At the DFT-r2SCAN level, diffusion of interstitial carbon in cubic BN (path: the lowest for long-range travel, charge 0) (remark: not checked against measurements) shows a migration barrier of 1.83 eV.
At the DFT-r2SCAN level, diffusion of interstitial hydrogen in monoclinic ZrO2 (No. 14) (path: the lowest for long-range travel within one plane, charge +1) (remark: not checked against measurements) shows a migration barrier of 0.48 eV.
According to DFT-r2SCAN, diffusion of interstitial sodium in wurtzite GaN (No. 186) (path: the lowest for long-range travel along one line, charge +1) (remark: not checked against measurements) has a migration barrier of 2.46 eV, a migration volume (positive if pressure raises the barrier) of 4.8 Å³, a slope of the migration barrier with tensile biaxial strain in the (001) plane of -206 meV/% and a slope of the migration barrier with tensile strain under uniaxial stress along [100] of -69 meV/%.
According to DFT-r2SCAN, V(N)-mediated S(N) diffusion in rock-salt ZrN (No. 225) (path: the lowest for long-range travel) (remark: not checked against measurements) has a migration barrier of 3.94 eV.
According to DFT-HSE06, diffusion of the pair of substitutional Ge and a vacancy on Si sites in bulk diamond-cubic Si (charge state q = 0) (remark: not checked against measurements) has a migration barrier of 0.61 eV.
At the RPBE on r2SCAN geometries level, vacancy-mediated chromium diffusion in tetragonal CuAl2 (No. 140) (replacing aluminum, with an aluminum-site vacancy as its partner) (remark: not checked against measurements; an upper bound; activation energies built on it missed their lab check) shows a migration barrier (within the (110) plane) of 0.99 eV, a upper bound on the migration barrier (in all three dimensions) of 1.51 eV and a top of the highest hop in which the guest moves (above the lowest guest-vacancy pair) of 0.91 eV.
According to DFT-PBEsol, V(Si) in orthorhombic Rh2Si (No. 62) (remark: the same calculation in r2SCAN missed its lab check on diffusion in compounds; a lower path may exist) has a migration barrier (along b) of 2.89 eV, an activation energy of diffusion, formation plus migration (along b, stoichiometric crystal at 300 °C) of 4.61 eV, a migration barrier (along c) of 3.21 eV and an activation energy of diffusion, formation plus migration (along c, stoichiometric crystal at 300 °C) of 4.93 eV.
At the DFT-HSE06 level, V(Ca)-mediated Cu(Ca) diffusion in cubic CaF2 (path: the lowest for long-range travel, charge -2) (remark: not checked against measurements) shows a migration barrier of 1.72 eV.
At the RPBE level, V(Ta)-mediated Sn(Ta) diffusion in cubic Ta (No. 229) (path: the lowest for long-range travel) shows a migration barrier of 0.94 eV.
At the PBEsol on r2SCAN geometries level, diffusion of interstitial silver in tetragonal MoSi2 (No. 139) (remark: not checked against measurements) shows a migration barrier (within the (001) plane) of 2.63 eV and a migration barrier (in all three dimensions) of 3.29 eV.
At the HSE06 on r2SCAN geometries level, diffusion of interstitial copper in hexagonal VN (No. 187) (remark: not checked against measurements; a hybrid on so coarse a k-mesh is unreliable in a metal) shows a migration barrier (in all three dimensions) of 2.71 eV.
According to RPBE, the Ti adatom on the Al-terminated D0_22-Al3Ti(110) surface (unreconstructed, termination with the lowest surface energy) (remark: the same calculation in r2SCAN missed its lab check on pure metals' adatoms; its lowest form is Ti on Al's site plus Al adatom; a lower path may exist; uses lower magnetic states in which it wasn't relaxed) has a migration barrier (across [-110]) of 1.27 eV, an activation energy of diffusion, formation plus migration (across [-110], stoichiometric crystal at 300 °C) of 2.64 eV and a migration barrier counted from the lowest metastable state on its path (across [-110]) of 0.82 eV.
At the DFT-r2SCAN level, N migration by the interstitial mechanism in bixbyite In2O3 (Ia-3) (path: the lowest for long-range travel, charge +3) (remark: not checked against measurements) shows a migration barrier of 0.90 eV.
At the DFT-HSE06 level, diffusion of interstitial carbon in monoclinic Ga2O3 (path: the lowest for long-range travel along one line, charge 0) (remark: not checked against measurements) shows a migration barrier of 1.81 eV, a migration volume (positive if pressure raises the barrier) of 2.2 Å³, a slope of the migration barrier with tensile biaxial strain in the (001) plane of -2 meV/% and a slope of the migration barrier with tensile strain under uniaxial stress along [100] of 57 meV/%.
According to DFT-r2SCAN, Pd migration by the interstitial mechanism in C (Fd-3m) (path: the lowest for long-range travel, charge 0) has a migration barrier of 4.17 eV.
According to PBEsol on r2SCAN geometries, Sn migration by the vacancy mechanism in TiSi2 (Fddd) (on Si's site, paired with a vacancy of Si, axes a < b < c) (remark: not checked against measurements; activation energies built on it missed their lab check) has a migration barrier (within the (001) plane) of 0.96 eV, a upper bound on the migration barrier (in all three dimensions) of 1.00 eV and a top of the highest hop in which the guest moves (above the lowest guest-vacancy pair) of 0.80 eV.